DFT results

Formula & Symmetry & System & Theory & Remark & Maximum zone-center phonon frequency (no LO-TO splitting) [1/cm] \\
\hline
Mo1 S3 Se1 W1 & - & two-dimensional (2D) nanosheet, uniaxially strained in-plane by -1%, normal to a shortest lattice vector & Stillinger-Weber (force field) & without LO-TO splitting & 490 \\
C2 Pb1 Si7 & Imm2 & - & PET-OMat-S (machine-learned potential) & without LO-TO splitting & 724 \\